SiO2(101) (α-cristobalite, 4.9 single silanols/nm²), band of the bend of HfH bonded to two Cl and two O (mixed with the motion of the slab's own bonds; Si-O stretch of OH bonded to Hf and Si; one mode per cell) at the reacting site after the step O-HfCl3* + H2 → O-HfHCl2* + HCl (earlier: HfCl4 binds at O-H and loses Cl as HCl), cell covering 1.6 square nanometres by HSE06-D3(BJ) (remark: not checked against measurements; the product may have lower forms; less sure, as it couples to atoms that were held) => infrared intensity per cell for polarization perpendicular to the surface 100 km/mol
otherwise bare Si(001)-2×1, band of the antisymmetric Ge-Si stretch of SiH bonded to two Ge and Si (mixed with the motion of the slab's own bonds; one mode per cell) at the reacting site after the step SiH2* → SiH* + H* (bridging neighbouring atoms of two dimers in one row (Ge and Ge)), cell covering 2.4 square nanometres by r2SCAN+rVV10 (remark: not checked against measurements; the product may have lower forms) => infrared intensity per cell for polarization perpendicular to the surface 0.1 km/mol
bare ruthenium (0001) substrate, band of the umbrella of CH3 bonded to Pt (the lower in wavenumber of 2 such; 2 modes per cell) at the reacting site after the step Pt(MeCp)Me3 → C9H15Pt* + H* (Pt(MeCp)Me3 dissociates at a C-H bond of the ring's methyl), cell covering 1.0 square nanometres by rev-vdW-DF2 (remark: not checked against measurements; the product may have lower forms) => infrared intensity per cell for polarization perpendicular to the surface 0.0 km/mol
amorphous InGaZnO4 with 6.9 OH/nm², band of the umbrella of CH3 bonded to C (mixed with the bend of CH bonded to two C and O; 2 modes per cell) at the reacting site after the step O-AlMe(OiPr)* + H2O → O-Al(OH)(OiPr)* + CH4 (earlier: AlMe2(OiPr) monomer binds at O-H and loses Me as CH4), cell covering 1.2 square nanometres by r2SCAN+rVV10 (remark: not checked against measurements; one small patch, and a learned potential made the glass; the product may have lower forms) => infrared intensity per cell for polarization perpendicular to the surface 5.5 km/mol
hydroxylated monoclinic HfO2(-111), with 2.3 terminal OH and 2.3 bridging OH per nm², band of the antisymmetric C-H stretch of CH3 bonded to Al and Hf (one mode per cell) at the reacting site after the step O-H* + AlMe3 → O-AlMe2* + CH4, 1.3 nm² cell by r2SCAN+rVV10 (remark: not checked against measurements; the product may have lower forms) => infrared intensity per cell for polarization perpendicular to the surface 0.1 km/mol
H-passivated 4H-SiC(0001) with one H per top-layer Si atom, band of the antisymmetric C-H stretch of CH3 bonded to N (the highest in wavenumber of 3 such; 3 modes per cell) at the reacting site after the step Si-H* + Hf(NMe2)4 → Si-Hf(NMe2)3* + HNMe2, cell covering 1.0 square nanometres by r2SCAN+rVV10 (remark: not checked against measurements; the product may have lower forms) => infrared intensity per cell for polarization perpendicular to the surface 0.1 km/mol
bare molybdenum (110) substrate, band of the symmetric Mo-Cl stretch of Cl bonded to three Mo (mixed with the symmetric W-Cl stretch of Cl bonded to Mo and W; one mode per cell) at the reacting site after the step WCl5 → WCl4* + Cl*, cell covering 1.1 square nanometres by rev-vdW-DF2 (remark: not checked against measurements; the product may have lower forms) => infrared intensity per cell for polarization perpendicular to the surface 2.0 km/mol
(0001) surface of β-Si3N4 bearing 6.0 NH2 and 6.0 NH per square nanometer, band of the wag of NH2 bonded to two Si (one mode per cell) at the reacting site before the step N-MoF5* + NH3 → N-MoF4(NH2)* + HF (earlier: MoF6 binds at N-H and loses F as HF; one surface proton had also moved), cell covering 1.5 square nanometres by r2SCAN+rVV10 (remark: not checked against measurements) => infrared intensity per cell for polarization perpendicular to the surface 20 km/mol
OH-terminated α-Al2O3(0001) with 15.3 bridging OH nm⁻², band of the symmetric Mo-Cl stretch of Cl bonded to Mo (mixed with the motion of the slab's own bonds; skeletal bend at Mo bonded to three Cl and two O; one mode per cell) at the reacting site after the step O-MoCl4* + H2O → O-MoCl3(OH)* + HCl (earlier: MoCl5 binds at O-H and loses Cl as HCl), cell covering 1.4 square nanometres by r2SCAN+rVV10 (remark: not checked against measurements; the product may have lower forms; less sure, as it couples to atoms that were held) => infrared intensity per cell for polarization perpendicular to the surface 12 km/mol
Ge(100)-(2×1), with one H on each dimer atom, band of the twist of CH2 bonded to C and N (one mode per cell) at the reacting site after the step Ge-H* + Hf(NEtMe)4 → Ge-NEtMe* + HfH(NEtMe)3, 1.3 nm² cell by GGA-PBEsol (remark: not checked against measurements; the product may have lower forms) => infrared intensity per cell for polarization perpendicular to the surface 0.1 km/mol
bare iridium (111) substrate, band of the skeletal bend at C bonded to three C and Pt (mixed with the skeletal bend at CH bonded to two C, Ir and Pt; Ir-C stretch of CH2 bonded to C and Ir; the 2nd highest in wavenumber of 3 such; one mode per cell) at the reacting site after the step Pt(MeCp)Me3 → C9H15Pt* + H* (Pt(MeCp)Me3 dissociates at a C-H bond of the ring's methyl), cell covering 1.0 square nanometres by GGA-PBEsol (remark: not checked against measurements; the product may have lower forms) => infrared intensity per cell for polarization perpendicular to the surface 6.8 km/mol
AlN(10-10) passivated with one OH group on every outermost Al and one H atom on every outermost N, band of the bend of OH bonded to Al and Hf (the higher in wavenumber of 2 such; one mode per cell) at the reacting site after the step O-H* + HfCl4 → O-HfCl3* + HCl, cell covering 0.9 square nanometres by HSE06-D3(BJ) (remark: not checked against measurements; this method's intensities are noisy here, and weak ones by twofold or more; the product may have lower forms) => infrared intensity per cell for polarization perpendicular to the surface 60 km/mol